{"formula": "Tb2CdTl3", "sg": "P3m1", "xc": "r²SCAN", "density ρ [g/cc]": 11.05, "energy relative to competing phases [meV/atom]": 59, "density of states at the Fermi level [per eV per atom]": 0.46}
{"formula": "CaYAgS3", "sg": "#164", "xc": "r²SCAN", "volume [Å3/atom]": 24}
{"formula": "BaIn2Br4", "sg": "#31", "xc": "r2SCAN+rVV10", "density ρ [g/cc]": 4.90, "energy relative to competing phases [meV/atom]": 45, "atomization energy per atom [eV atom⁻¹]": 3.39}
{"formula": "MgNiGa5", "sg": "P4/mmm", "xc": "r²SCAN", "magnetic moment per atom [μB/atom]": 0.0}
{"formula": "SrAsH", "sg": "#160", "xc": "r²SCAN", "density ρ [g/cc]": 4.05, "energy relative to competing phases [meV/atom]": -14, "atomization energy per atom [eV atom⁻¹]": 3.21}
{"formula": "BiPa2SbO8", "sg": "#119", "xc": "r²SCAN", "remark": "without LO-TO splitting", "ω_max(Γ) [cm-1]": 638}
{"formula": "half-Heusler TiPtGe", "sg": "F-43m", "xc": "r²SCAN", "E_f [eV atom⁻¹]": -1.0}
{"formula": "lithium sodalite (Li4Al3Si3O12Cl)", "xc": "r2SCAN, for one domain at 0 K", "magnitude of the longitudinal piezoelectric coefficient d33 along c [pC/N]": 0.0}